trigonal AsCHfNb (space group P-3m1, trigonal) by r2SCAN -> atomic volume 15 Å³ per atom